Computed values

At the sX-LDA level, a sheet of ordered HfPtS1.5Se2.5 in No. 8 (2 layers) shows a calculated band gap of 0.77 eV.